DFT results

compound, symmetry, system, functional, remark, result
LaPd2As2, I4/mmm, -, DFT (r2SCAN), -, F_vib(50 K) 20 meV per atom; F_vib(100 K) 13 meV per atom; F_vib(200 K) -15 meV per atom; F_vib(298 K) -54 meV per atom; F_vib(600 K) -219 meV per atom; F_vib(1000 K) -498 meV per atom
Ba2MnS3, Pnma, -, r2SCAN+rVV10, -, percentage change in lattice constant a for a volume change of 1% 0.38; percent change in lattice parameter b per 1% change in volume 0.28; axial strain ε_c (%) at a volume strain of 1% 0.34
K2Na2CeO4, C2/m, at a temperature of 300 K, DFT (r2SCAN), -, median phonon MFP for thermal transport 29 nm; median group velocity of heat-carrying phonons 2.9 km/s; median phonon lifetime (heat-carrying modes) 9.0 ps
CaRhRuO6, P-31c, -, DFT (r2SCAN), -, rms atomic displacement of calcium per Cartesian direction at 298 K 0.093 Å; rms atomic displacement of rhodium per Cartesian direction at 298 K 0.077 Å; rms atomic displacement of ruthenium per Cartesian direction at 298 K 0.076 Å; rms atomic displacement of oxygen per Cartesian direction at 298 K 0.095 Å
YPSe2S2, P-1, electrons, r2SCAN + SOC, -, thermopower S with 1e+18 carriers/cm³ at 600 K -645 uV/K; thermopower S with 1e+19 carriers/cm³ at 600 K -447 uV/K; thermopower S with 1e+20 carriers/cm³ at 600 K -253 uV/K; thermopower S with 1e+21 carriers/cm³ at 600 K -87 uV/K
palladium sulfate, C2/c, at a temperature of 300 K, DFT (r2SCAN), -, median phonon MFP for thermal transport 38 nm; median group velocity of heat-carrying phonons 2.6 km/s; median phonon lifetime (heat-carrying modes) 12 ps
4H-barium ruthenate, -, at a temperature of 300 K, DFT (r2SCAN), -, third-order force as a percentage of the second-order force for classical thermal displacements 19; percentage contribution of four-phonon processes to the scattering of heat-carrying phonons 12; percentage contribution of tunneling to thermal conductivity 8
GaTaF6, Fm-3m, n-type conduction, HSE06 + SOC, "The electrons are so heavy that they may hop rather than move in bands, which the calculation assumes", maximum PF/τ at 300 K 7.2 ×10¹⁰ W/(m K² s); maximum PF/τ at 600 K 5.2 ×10¹⁰ W/(m K² s); maximum PF/τ at 900 K 3.8 ×10¹⁰ W/(m K² s)